Calculated properties

Formula; Symmetry; System; Method; Remark; Result
C2 N4 Si1; #224; (001) biaxial strain, ε = +3%; DSH; doubtful: the step to a band edge, which was taken from another method's bands, may not hold here; computed smallest direct gap 7.526 eV
CuAl2O4; Fd-3m; +1% uniaxial strain along [111]; DFT-HSE06; doubtful: the run may have ended in a false, metastable or unconverged electronic or spin state; largest spin moment on one atom 0.702 μB
Ga2 Hf1 Zn1; #123; -; DFT-PBEsol; -; "density of states within about 0.2 eV of the Fermi level 0.271 states/eV per atom; mean Fermi velocity 8.661 10⁵ m/s; shear modulus (Hill average) 69.48 GPa; Young's modulus (Hill average) 174.3 GPa; elastic constant C11 200.0 GPa; elastic constant C12 74.60 GPa"
Rb2AgLaCl6; Fm-3m; -0.75% biaxial strain in the (110) plane; DFT-r2SCAN; -; "density 3.252 g/cm³; mean distance to the nearest neighbour 2.914 Å; shortest distance from Ag to its first shell of neighbours 2.662 Å; longest distance from Ag to its first shell of neighbours 2.703 Å; strain normal to the (110) plane 0.998 %"